Calculated properties

At the binary-encounter-Bethe (BEB) theory on G0W0 levels//ωB97X-D3(BJ) level, gaseous InCl(OtBu) (name: (tert-butoxo)chloroindium) (remark: this method missed its lab check) shows a peak electron-impact total ionization cross section (TICS) of 21.2 Å².

At the RPBE level, tetragonal barium titanium oxide (P4mm) (tetragonal perovskite, pulled along [101] with every other stress component zero) (remark: in r2SCAN the structure is unstable, or nearly so, even before it's strained; the structure may change to another form before the highest stress) shows a true axial stress σt under 5.3% tensile strain of 2.57 GPa.

According to PBEsol, W diffusion along the coincidence interface of Ru(0001) with Ti(0001) (16:13 surface unit cells, twist angle 13.9°, in-plane strain in Ti of 2.2% and 2.2%) (remark: the same calculation in r2SCAN missed its lab check; an idealized interface; metastable, as the host can rebuild around the defect) has a ΔE(W_Ru–V_Ru) vs. the lowest-energy W configuration there of 2.28 eV and an energy of the W interstitial/interstitialcy relative to the lowest-energy W configuration there of 0.15 eV.

At the LAK on r2SCAN geometries level, an O atom (bonded to 1 In, 1 Ga and 2 Zn; 3.76 Å from the defect) at an O vacancy holding one H (charge +1; as H on metal; the missing O was bonded to 1 In and 2 Zn; nearest metals Zn at 1.9 Å, In at 1.9 Å, Zn at 1.9 Å, Ga at 3.5 Å and Ga at 3.7 Å) in In-Ga-Zn oxide (amorphous, 1:2:1 metal atomic ratio) (remark: such values missed their lab check; a learned potential made the glass; includes a lasting rearrangement of the glass; the sign means little, as η is near 1) shows a ¹⁷O quadrupole coupling C_Q (eQV_zz/h) of -1.18 MHz.

According to r2SCAN on HSE06 geometries, substitutional Cr on the Ge site (Cr_Ge) in rutile germanium oxide (charge -1, spin 3/2, about D2h symmetry, nucleus: O with 3 Ge at 1.86 to 1.92 Å, 3.46 Å from the atom with the most spin, mean of 4 alike) has an oxygen-17 quadrupole coupling constant (QCC) of 7.78 MHz and a Voronoi spin population of the atom of 0.002 electrons.

At the PBEsol ΔSCF on r2SCAN geometries level, a Hf atom (bonded to 6 O at 2.05 to 2.43 Å and 1 N at 2.09 Å; bonded to the added N; 2.8 Å into the orthorhombic Hf0.5Zr0.5O2 from the electrode's outer plane that the polarization points towards) at N on O's site (1.5 Å outside the electrode's outer plane that the polarization points towards) in a stack of o-Hf0.5Zr0.5O2 layer with TiN(111) contacts on both sides and a surplus of 5.6 O atoms per nm² (remark: atoms' shifts narrowly missed their lab check; one small model of the interface; the oxide has a head-to-head domain wall; a final state screened by an electron from the metal, up to 1 eV under the poorly screened one; the oxide's binding energies are probably too high) shows a ΔEB(Hf 4f) relative to HfF4 vapor (solid referred to the Fermi level, vapor to the vacuum level) of -8.56 eV.

According to r2SCAN on HSE06 geometries, C on O's site next to Hf on Zr's site in monoclinic ZrO2 (P21/c) (charge +1, spin 1/2, on the O site with 3 Zr at a mean 2.09 Å, about C1 symmetry, nucleus: C with 1 O at 1.44 Å, 1 Zr at 2.15 Å and 1 Hf at 2.22 Å, part of the defect and with the most spin) has a Voronoi spin population of the atom of 0.700 electrons.

According to r2SCAN-D4/SMD//B3LYP-D4 with no outer waters, the formation of [Au(C3H4N2)2]⁺ from [Au(C3H4N2)(H2O)]⁺ and C3H4N2 in aqueous solution with release of H2O (ligand, in any protonation state: imidazole) (remark: the same calculation in ωB97M-V/SMD missed its lab check; the method's mean absolute error on like measurements is 10.1 log units) has a log K for binding at 25 °C of 11.8.

At the r2SCAN level, Mg in place of Ru at the RuAl(110) / TiN(111) (Ti-terminated) coincidence interface (solute replacing the most compressed Ru atom, one per 1.64 nm², 13:21 surface-cell coincidence, 11.3° rotation, strain on TiN 1.7% and -1.2%) (remark: not checked against measurements; an idealized interface, with no sites tried inside the TiN) shows an E_seg vs. substitutional solute in bulk RuAl (E_seg < 0: segregation favored) of 0.31 eV.

At the r2SCAN+rVV10//rev-vdW-DF2 level, CH3C-precovered Ir(111) (6.2 CH3C per nm²) with adsorbed CH2CCH2 (supercell area of 1.61 nm²) (remark: the same calculation in rev-vdW-DF2 missed its lab check on clean surfaces; the clean surface's cell may differ in width) shows a coverage-induced change in adsorption energy from the clean surface (positive if weaker) of 0.90 eV.

According to r2SCAN, an O atom (bonded to 2 In and 1 Ga; 2.77 Å from the defect) at two interstitial H from a split H2 (charge 0; as one H on metal and a hydroxyl; the metals nearest to either H are In at 1.7 Å, Ga at 2.5 Å, In at 2.7 Å, In at 2.8 Å and In at 3.0 Å) in amorphous indium gallium oxide with an atomic In:Ga ratio of 2:1 (remark: not checked against measurements; a learned potential made the glass; with the core hole its sign may differ) has an initial-state O 1s core-level binding energy shift relative to the O average in the defect-free film of -0.48 eV and an O 1s binding energy shift in the initial-state approximation, relative to the same atom without the defect of 0.18 eV.

At the r2SCAN with half a core hole level, an O atom (neighbours Zn at 1.94 Å (which has 3 O), Zn at 1.97 Å (4 O), Zn at 1.99 Å (3 O), Zn at 2.03 Å (4 O); 2.61 Å from the defect) at an O vacancy (charge 0; the missing O was bonded to 2 In and 2 Zn; nearest metals In at 1.7 Å, Zn at 1.7 Å, In at 2.4 Å, Zn at 2.7 Å and Zn at 3.1 Å) in In-Ga-Zn oxide (amorphous, 5:1:6 metal atomic ratio) (convolved with a 1 eV broadening function, energies calibrated on the observed peak of ZnO) (remark: not checked against measurements; a learned potential made the glass) shows an O K-edge XANES peak height (absolute cross section, peak 1 of 2) of 1.12 Mb and an absolute height of the 2nd of 2 peaks in the oxygen K-edge absorption spectrum of 1.09 Mb.